Simulation summary

Q: What does r2SCAN+rVV10 give for an isolated slab with 8 metal-atom layers built from bulk P42/nmc Hf₀.₅Zr₀.₅O₂ in the (112) orientation (indexed on a 3.6 × 3.6 × 5.2 Å cell, Hf and Zr in alternate planes, with 4 H2O taken up on each face per 37 Å² cell) (remark: not checked against measurements; it may have no barrier to the lower form; sensitive to the arrangement of H; only metastable; the k-mesh can miss a band edge)?
A: The ionisation energy (mean of both faces) is 6.30 eV, the electron affinity (mean of both faces) is 1.37 eV and the calculated band gap (counting any surface states) is 4.9 eV.

Task: estimate the r2SCAN+rVV10 result for a free-standing (11-20) film of 6 cation layers cut from α (corundum, R-3c) Al2O3 (indexed on a 4.8 × 4.8 × 13.0 Å cell, with 1 × (O added as a peroxide) on each face per 36 Å² cell) (remark: not checked against measurements; the k-mesh can miss a band edge).
Answer: ionisation energy (mean of both faces) 7.65 eV, electron affinity (mean of both faces) 3.34 eV and calculated band gap (counting any surface states) 4.3 eV

Task: estimate the r2SCAN+rVV10 result for an m-ZrO₂ (1̄11) slab in vacuum (P21/c, 5 cation layers) (in-plane lattice relaxed, with areas as cut, bare) (remark: the same calculation in HSE06 missed its lab check; the k-mesh can miss a band edge).
Answer: ionisation energy (from the bulk band edge, mean of both faces) 7.16 eV

Task: estimate the one-shot HSE06 on r2SCAN+rVV10 orbitals and geometries result for a free-standing (110)-cut membrane of rutile-structured TiO₂ (P42/mnm) comprising 2 cationic layers (bare) (remark: not checked against measurements; the k-mesh can miss a band edge).
Answer: ionisation energy (mean of both faces) 8.52 eV

Task: estimate the one-shot HSE06 on r2SCAN+rVV10 orbitals and geometries result for a free-standing (100) film of 6 cation layers cut from polar orthorhombic (Pca21) HfO2 (polar axis c, with 2 H2O taken up on each face per 25 Å² cell) (remark: not checked against measurements; sensitive to the arrangement of H; the k-mesh can miss a band edge).
Answer: ionisation energy (mean of both faces) 7.10 eV, electron affinity (mean of both faces) 0.78 eV and calculated band gap (counting any surface states) 6.3 eV